Crystal; Symmetry; Functional; Mean atomic volume [Å^3/atom]
hexagonal Ho5Pt3; P6_3/mcm; r2SCAN; 23.1